AM05 run on silver aluminum sulfide (AgAlS2) (#156) finished: hole effective mass mh* harmonically averaged over directions = 0.753 m_e
AM05 run on Sc5InN6 (Cmmm) (remark: doubtful: the gap is so narrow that the bands may be inverted) finished: hole effective mass mh* harmonically averaged over directions = 0.328 m_e
rev-vdW-DF2 run on ordered MoS0.5Se1.5 (#44), +2% biaxial strain in the (010) plane finished: hole effective mass mh* harmonically averaged over directions = 0.814 m_e, E_strain = 10.34 meV/atom, ⟨σ∥⟩ (tension positive) = 4.195 GPa
mBJ run on indium phosphate (InPO4) (#65) finished: hole effective mass mh* harmonically averaged over directions = 1.888 m_e
PBEsol run on BaSrTi2O6 (I4mm), -2% uniaxial strain along [100] (remark: doubtful) finished: hole effective mass mh* harmonically averaged over directions = 1.138 m_e
LDA run on cubic zirconia finished: hole effective mass mh* harmonically averaged over directions = 0.706 m_e
PBEsol run on ordered In0.75Al0.25P0.75As0.25 (#156), +0.75% uniaxial strain along [0001] finished: hole effective mass mh* harmonically averaged over directions = 0.146 m_e, E_strain = 0.501 meV/atom, uniaxial normal stress (compression negative) = 0.889 GPa
LAK run on ordered Ge0.5Sn0.5O2 (#149) finished: hole effective mass mh* harmonically averaged over directions = 3.155 m_e
GLLB-SC run on B3 aluminum phosphide finished: hole effective mass mh* harmonically averaged over directions = 0.391 m_e
LDA run on ordered AlTe0.5Se0.25S0.25 (#143) finished: hole effective mass mh* harmonically averaged over directions = 0.334 m_e
LDA run on SbNbC2, 2D slab, -1.2% uniaxial strain in its plane, at right angles to a shortest lattice vector finished: hole effective mass mh* harmonically averaged over directions = 0.620 m_e
LDA run on CdPbO2 (#99) (remark: doubtful) finished: hole effective mass mh* harmonically averaged over directions = 0.660 m_e
PBE+D3(BJ) run on ordered WS0.75Se1.25 (#8), +1.5% biaxial strain in the (100) plane finished: hole effective mass mh* harmonically averaged over directions = 0.690 m_e, E_strain = 6.439 meV/atom, ⟨σ∥⟩ (tension positive) = 3.643 GPa
PBEsol run on InGaO3 (R-3), +1% biaxial strain in the (0001) plane, other dimensions held finished: hole effective mass mh* harmonically averaged over directions = 1.925 m_e, E_strain = 2.959 meV/atom, ⟨σ∥⟩ (tension positive) = 4.592 GPa
PBE run on BaSr2Zr3O9 (#164) (remark: doubtful) finished: hole effective mass mh* harmonically averaged over directions = 1.316 m_e
LDA run on sinoite (disilicon dinitride oxide), -0.8% biaxial strain in the (001) plane (remark: doubtful) finished: hole effective mass mh* harmonically averaged over directions = 2.534 m_e
PBEsol run on LaTaO2S2 (R-3m) finished: hole effective mass mh* harmonically averaged over directions = 0.774 m_e
PBE run on Mg2HfGeO6 (R3) (remark: doubtful) finished: hole effective mass mh* harmonically averaged over directions = 1.714 m_e
PBE run on Cs2Zn3N2S (#191) (remark: doubtful: the gap is so narrow that the bands may be inverted) finished: hole effective mass mh* harmonically averaged over directions = 0.637 m_e
r²SCAN+rVV10 run on ZrSn4S8Se2 (#156), +1% biaxial strain in the (0001) plane finished: hole effective mass mh* harmonically averaged over directions = 0.769 m_e
PBE run on ZrTiO4 (Pmmn) (remark: doubtful) finished: hole effective mass mh* harmonically averaged over directions = 1.126 m_e
PBE+D3(BJ) run on Br2Cl3F3 (#8), -3.6% uniaxial strain along [010], other dimensions held (remark: doubtful) finished: hole effective mass mh* harmonically averaged over directions = 3.182 m_e
LAK run on SnGePCl, 2D slab, +0.75% biaxial strain in its plane (remark: doubtful) finished: hole effective mass mh* harmonically averaged over directions = 0.391 m_e
PBEsol run on SnSi2O6 (#21) (remark: doubtful) finished: hole effective mass mh* harmonically averaged over directions = 1.931 m_e